Calculated properties

TiSi2 (space group Fddd), randomly placed W atoms on Ti sites, 11.9 per 100 lattice sites, or 36% of the Ti sites / r2SCAN on PBEsol geometries / rough share of the projected density of states at the Fermi level (on Ti): 54 % / rough share of the projected density of states at the Fermi level (on Si): 15 % / rough share of the projected density of states at the Fermi level (on W): 31 %
Mo (space group Im-3m), randomly placed Rh atoms on Mo sites, 12.0 per 100 lattice sites / r2SCAN on PBEsol geometries / rough share of the projected density of states at the Fermi level (on Mo): 81 % / rough share of the projected density of states at the Fermi level (on Rh): 19 %
PtAl2 (platinum dialuminide) (space group Fm-3m, No. 225), randomly distributed Pt_Al substitutional defects, 9% of Al sites, equivalent to 5.8 per 100 total lattice sites / r2SCAN on PBEsol geometries / rough share of the projected density of states at the Fermi level (on Al): 22 % / rough share of the projected density of states at the Fermi level (on Pt): 78 %
NiSi2 (space group Fm-3m), randomly placed W atoms on Ni sites, 12.1 per 100 lattice sites, or 36% of the Ni sites / r2SCAN on PBEsol geometries (remark: many defects may have changed form on relaxing; a cell changed shape, which a film might not allow; not fully relaxed) / rough share of the projected density of states at the Fermi level (on Ni): 33 % / rough share of the projected density of states at the Fermi level (on Si): 24 % / rough share of the projected density of states at the Fermi level (on W): 44 %